Within r²SCAN+rVV10, bare NiAl(110) following nitrogen adsorption, 13.0 × 10¹⁴ cm⁻² N added (lateral cell area of 0.92 nm²) (remark: a rebuilt layer, which a real surface needn't reach) is found to have a mean Bader charge before the modification (lifted surface Al bonded to 3 N of the added atoms) of 1.68 e, a mean Bader charge after the modification (lifted surface Al bonded to 3 N of the added atoms) of 2.45 e, a mean length of the intact back bonds to Ni before the modification (lifted surface Al bonded to 3 N of the added atoms) of 2.483 Å and a mean length of the intact back bonds to Ni after the modification (lifted surface Al bonded to 3 N of the added atoms) of 2.759 Å. anatase TiO2(101) following replacement of oxygen by fluorine on the bare surface, 1.7 O/nm² removed and 2 F added per O (lateral cell area of 1.16 nm²) was studied in r²SCAN+rVV10, where its mean Bader charge before the modification (surface Ti bonded to 1 F of the added atoms) equals 2.33 e, its mean Bader charge after the modification (surface Ti bonded to 1 F of the added atoms) equals 2.38 e, its mean length of the intact back bonds to O before the modification (surface Ti bonded to 1 F of the added atoms) equals 1.999 Å and its mean length of the intact back bonds to O after the modification (surface Ti bonded to 1 F of the added atoms) equals 1.939 Å. hydroxylated wurtzite ZnO(0001), with 5.6 bridging OH per nm², after replacing 5.5 OH per nm² by Br (1.08 nm² cell) was studied in r²SCAN+rVV10 (remark: the polar slab has an unscreened field), where its mean Bader charge before the modification (surface Zn bonded to 1 Br of the added atoms) equals 1.31 e, its mean Bader charge after the modification (surface Zn bonded to 1 Br of the added atoms) equals 1.23 e, its mean length of the intact back bonds to O before the modification (surface Zn bonded to 1 Br of the added atoms) equals 1.981 Å and its mean length of the intact back bonds to O after the modification (surface Zn bonded to 1 Br of the added atoms) equals 1.975 Å. Within r²SCAN+rVV10, an InP(110) slab with 6.1 HCl per nm² adsorbed on its originally bare surface (lateral cell area of 1.47 nm²) (remark: a rebuilt layer, which a real surface needn't reach) is found to have a mean Bader charge before the modification (lifted surface In bonded to 2 Cl of the added atoms) of 0.87 e, a mean Bader charge after the modification (lifted surface In bonded to 2 Cl of the added atoms) of 1.37 e, a mean length of the intact back bonds to P before the modification (lifted surface In bonded to 2 Cl of the added atoms) of 2.509 Å and a mean length of the intact back bonds to P after the modification (lifted surface In bonded to 2 Cl of the added atoms) of 2.574 Å. a-SiO2 (free OH termination) + 0.7 HF(ads)/nm² in a rearranged geometry (lateral cell area of 1.45 nm²) was studied in r²SCAN+rVV10 (remark: a rebuilt layer, which a real surface needn't reach; one patch of a glass that a learned potential made), where its mean Bader charge before the modification (surface O bonded to 1 H of the added atoms) equals -1.66 e, its mean Bader charge after the modification (surface O bonded to 1 H of the added atoms) equals -1.46 e, its mean length of the intact back bonds to Si before the modification (surface O bonded to 1 H of the added atoms) equals 1.668 Å and its mean length of the intact back bonds to Si after the modification (surface O bonded to 1 H of the added atoms) equals 1.639 Å. initially bare Al(110), after adsorbing 17.8 N per nm² (0.90 nm² cell) was studied in r²SCAN+rVV10 (remark: a rebuilt layer, which a real surface needn't reach), where its mean Bader charge before the modification (lifted surface Al bonded to 3 N of the added atoms) equals 0.00 e, its mean Bader charge after the modification (lifted surface Al bonded to 3 N of the added atoms) equals 2.45 e, its mean length of the intact back bonds to Al before the modification (lifted surface Al bonded to 3 N of the added atoms) equals 2.787 Å and its mean length of the intact back bonds to Al after the modification (lifted surface Al bonded to 3 N of the added atoms) equals 3.034 Å. bare GaAs(110) following chlorine adsorption, 13.3 × 10¹⁴ cm⁻² Cl added (lateral cell area of 1.35 nm²) was studied in r²SCAN+rVV10 (remark: a rebuilt layer, which a real surface needn't reach), where its mean Bader charge before the modification (surface As bonded to 1 Cl of the added atoms) equals -0.63 e, its mean Bader charge after the modification (surface As bonded to 1 Cl of the added atoms) equals 0.42 e, its mean length of the intact back bonds to Ga before the modification (surface As bonded to 1 Cl of the added atoms) equals 2.471 Å and its mean length of the intact back bonds to Ga after the modification (surface As bonded to 1 Cl of the added atoms) equals 2.536 Å. hydroxylated m-HfO2 (001) surface, bridging OH density 7.6 nm⁻², following replacement of 5.7 OH nm⁻² by Br (lateral cell area of 1.05 nm²) was studied in r²SCAN+rVV10, where its mean Bader charge before the modification (surface Hf bonded to 1 Br of the added atoms) equals 2.71 e, its mean Bader charge after the modification (surface Hf bonded to 1 Br of the added atoms) equals 2.65 e, its mean length of the intact back bonds to O before the modification (surface Hf bonded to 1 Br of the added atoms) equals 2.142 Å and its mean length of the intact back bonds to O after the modification (surface Hf bonded to 1 Br of the added atoms) equals 2.104 Å. a 4H-SiC(0001) slab with each top Si singly terminated by OH, after one-for-one replacement of OH with Cl to a coverage of 1.0 Cl/nm² (lateral cell area of 0.98 nm²) was studied in r²SCAN+rVV10 (remark: on the hexagonally stacked one of this polytype's two terraces; the starting surface has a lower form), where its mean Bader charge before the modification (surface Si bonded to 1 Cl of the added atoms) equals 3.02 e, its mean Bader charge after the modification (surface Si bonded to 1 Cl of the added atoms) equals 2.92 e, its mean length of the intact back bonds to C before the modification (surface Si bonded to 1 Cl of the added atoms) equals 1.877 Å and its mean length of the intact back bonds to C after the modification (surface Si bonded to 1 Cl of the added atoms) equals 1.871 Å. Within r²SCAN+rVV10, initially unpassivated tungsten (110) surface with chlorine adsorbed to an areal density of 4.7 atoms/nm² (lateral cell area of 0.85 nm²) is found to have a mean Bader charge before the modification (surface W bonded to 1 Cl of the added atoms) of -0.07 e, a mean Bader charge after the modification (surface W bonded to 1 Cl of the added atoms) of 0.15 e, a mean length of the intact back bonds to W before the modification (surface W bonded to 1 Cl of the added atoms) of 2.717 Å and a mean length of the intact back bonds to W after the modification (surface W bonded to 1 Cl of the added atoms) of 2.723 Å. initially bare CoSi2(111), ending in a Si-Co-Si trilayer, after adsorbing 24.6 F per nm² (lateral cell area of 1.10 nm²) was studied in r²SCAN+rVV10 (remark: a rebuilt layer, which a real surface needn't reach), where its mean Bader charge before the modification (lifted surface Si bonded to 3 F of the added atoms) equals 0.41 e, its mean Bader charge after the modification (lifted surface Si bonded to 3 F of the added atoms) equals 2.47 e, its mean length of the intact back bonds to Co before the modification (lifted surface Si bonded to 3 F of the added atoms) equals 2.265 Å and its mean length of the intact back bonds to Co after the modification (lifted surface Si bonded to 3 F of the added atoms) equals 2.230 Å. a rearranged form of bare C54-TiSi2(001), after adsorbing 23.0 H per nm² (lateral cell area of 1.57 nm²) was studied in r²SCAN+rVV10 (remark: a rebuilt layer, which a real surface needn't reach), where its mean Bader charge before the modification (lifted surface Si bonded to 3 H of the added atoms) equals -0.52 e, its mean Bader charge after the modification (lifted surface Si bonded to 3 H of the added atoms) equals 1.80 e, its mean length of the intact back bonds to Ti before the modification (lifted surface Si bonded to 3 H of the added atoms) equals 2.623 Å and its mean length of the intact back bonds to Ti after the modification (lifted surface Si bonded to 3 H of the added atoms) equals 2.711 Å. the clean p(2×2)-reconstructed Ge(100) surface with asymmetric (buckled) dimers after uptake of 3.1 Cl atoms/nm² (lateral cell area of 1.28 nm²) was studied in r²SCAN+rVV10, where its mean Bader charge before the modification (surface Ge bonded to 1 Cl of the added atoms) equals 0.07 e, its mean Bader charge after the modification (surface Ge bonded to 1 Cl of the added atoms) equals 0.49 e, its mean length of the intact back bonds to Ge before the modification (surface Ge bonded to 1 Cl of the added atoms) equals 2.500 Å and its mean length of the intact back bonds to Ge after the modification (surface Ge bonded to 1 Cl of the added atoms) equals 2.479 Å. O/diamond(100), coverage 4.0 O nm⁻², adsorbed on the clean 2×1 reconstruction with symmetric dimers (lateral cell area of 1.01 nm²) was studied in r²SCAN+rVV10 (remark: a rebuilt layer, which a real surface needn't reach; its electronic state is in doubt; r2SCAN+rVV10's magnetism here may be an artefact), where its mean Bader charge before the modification (surface C bonded to 1 O of the added atoms) equals 0.00 e, its mean Bader charge after the modification (surface C bonded to 1 O of the added atoms) equals 0.63 e, its mean length of the intact back bonds to C before the modification (surface C bonded to 1 O of the added atoms) equals 1.518 Å and its mean length of the intact back bonds to C after the modification (surface C bonded to 1 O of the added atoms) equals 1.536 Å. dimerized Si0.5Ge0.5(100) (2×1) with one Cl at each end of every dimer, after O adsorption at an areal density of 6.5 atoms per nm² (lateral cell area of 1.23 nm²) was studied in r²SCAN+rVV10 (remark: a rebuilt layer, which a real surface needn't reach; one random arrangement of the alloy), where its mean Bader charge before the modification (surface Ge bonded to 1 O of the added atoms) equals 0.34 e, its mean Bader charge after the modification (surface Ge bonded to 1 O of the added atoms) equals 0.97 e, its mean length of the intact back bonds to Ge, Si before the modification (surface Ge bonded to 1 O of the added atoms) equals 2.423 Å and its mean length of the intact back bonds to Ge, Si after the modification (surface Ge bonded to 1 O of the added atoms) equals 2.406 Å. Within r²SCAN+rVV10, bare RuAl(110) following chlorine adsorption, 16.0 × 10¹⁴ cm⁻² Cl added (lateral cell area of 1.00 nm²) (remark: a rebuilt layer, which a real surface needn't reach; r2SCAN+rVV10's magnetism here may be an artefact) is found to have a mean Bader charge before the modification (lifted surface Al bonded to 4 Cl of the added atoms) of 1.72 e and a mean Bader charge after the modification (lifted surface Al bonded to 4 Cl of the added atoms) of 2.46 e. initially unpassivated iridium (111) surface with bromine adsorbed to an areal density of 11.8 atoms/nm² (lateral cell area of 0.76 nm²) was studied in r²SCAN+rVV10 (remark: a rebuilt layer, which a real surface needn't reach), where its mean Bader charge before the modification (lifted surface Ir bonded to 5 Br of the added atoms) equals -0.07 e and its mean Bader charge after the modification (lifted surface Ir bonded to 5 Br of the added atoms) equals 0.67 e. a restructured, hydroxylated h-La2O3(0001) surface bearing OH, after uptake of 0.8 HCl molecules per nm² (lateral cell area of 1.20 nm²) was studied in r²SCAN+rVV10, where its mean Bader charge before the modification (surface La bonded to 1 Cl of the added atoms) equals 2.10 e, its mean Bader charge after the modification (surface La bonded to 1 Cl of the added atoms) equals 2.12 e, its mean length of the intact back bonds to O before the modification (surface La bonded to 1 Cl of the added atoms) equals 2.461 Å and its mean length of the intact back bonds to O after the modification (surface La bonded to 1 Cl of the added atoms) equals 2.501 Å. initially unpassivated molybdenum (110) surface with fluorine adsorbed to an areal density of 1.2 atoms/nm² (lateral cell area of 0.84 nm²) was studied in r²SCAN+rVV10, where its mean Bader charge before the modification (surface Mo bonded to 1 F of the added atoms) equals -0.07 e, its mean Bader charge after the modification (surface Mo bonded to 1 F of the added atoms) equals 0.14 e, its mean length of the intact back bonds to Mo before the modification (surface Mo bonded to 1 F of the added atoms) equals 2.695 Å and its mean length of the intact back bonds to Mo after the modification (surface Mo bonded to 1 F of the added atoms) equals 2.717 Å. AlN(10-10), with one NH2 on each top Al and one H on each top N, after adsorbing 8.6 HF per nm² (lateral cell area of 0.93 nm²) was studied in r²SCAN+rVV10 (remark: a rebuilt layer, which a real surface needn't reach), where its mean Bader charge before the modification (surface N bonded to 1 H of the added atoms) equals -2.50 e, its mean Bader charge after the modification (surface N bonded to 1 H of the added atoms) equals -2.09 e, its mean length of the intact back bonds to Al before the modification (surface N bonded to 1 H of the added atoms) equals 1.886 Å and its mean length of the intact back bonds to Al after the modification (surface N bonded to 1 H of the added atoms) equals 1.884 Å. initially unpassivated copper (111) surface with bromine adsorbed to an areal density of 18.2 atoms/nm² (lateral cell area of 0.66 nm²) was studied in r²SCAN+rVV10 (remark: a rebuilt layer, which a real surface needn't reach), where its mean Bader charge before the modification (lifted surface Cu bonded to 3 Br of the added atoms) equals -0.03 e, its mean Bader charge after the modification (lifted surface Cu bonded to 3 Br of the added atoms) equals 0.62 e, its mean length of the intact back bonds to Cu before the modification (lifted surface Cu bonded to 3 Br of the added atoms) equals 2.517 Å and its mean length of the intact back bonds to Cu after the modification (lifted surface Cu bonded to 3 Br of the added atoms) equals 3.125 Å. initially bare m-ZrO2(-111) at an oxygen replacement density of 3.0 nm⁻², with 2 Br taking the place of each O (lateral cell area of 1.33 nm²) was studied in r²SCAN+rVV10, where its mean Bader charge before the modification (surface Zr bonded to 1 Br of the added atoms) equals 2.65 e, its mean Bader charge after the modification (surface Zr bonded to 1 Br of the added atoms) equals 2.62 e, its mean length of the intact back bonds to O before the modification (surface Zr bonded to 1 Br of the added atoms) equals 2.165 Å and its mean length of the intact back bonds to O after the modification (surface Zr bonded to 1 Br of the added atoms) equals 2.143 Å. a MgO(100) slab with 11.4 HCl per nm² adsorbed on its originally bare surface (lateral cell area of 1.41 nm²) was studied in r²SCAN+rVV10 (remark: a rebuilt layer, which a real surface needn't reach), where its mean Bader charge before the modification (surface Mg bonded to 1 Cl of the added atoms) equals 1.74 e, its mean Bader charge after the modification (surface Mg bonded to 1 Cl of the added atoms) equals 1.75 e, its mean length of the intact back bonds to O before the modification (surface Mg bonded to 1 Cl of the added atoms) equals 2.095 Å and its mean length of the intact back bonds to O after the modification (surface Mg bonded to 1 Cl of the added atoms) equals 2.084 Å. rearranged OH-terminated amorphous InGaZnO4 after adsorption of 3.4 HCl/nm² (lateral cell area of 1.16 nm²) was studied in r²SCAN+rVV10 (remark: a rebuilt layer, which a real surface needn't reach; one patch of a glass that a learned potential made), where its mean Bader charge before the modification (surface Ga bonded to 1 Cl of the added atoms) equals 1.92 e, its mean Bader charge after the modification (surface Ga bonded to 1 Cl of the added atoms) equals 1.94 e, its mean length of the intact back bonds to O before the modification (surface Ga bonded to 1 Cl of the added atoms) equals 1.864 Å and its mean length of the intact back bonds to O after the modification (surface Ga bonded to 1 Cl of the added atoms) equals 1.908 Å.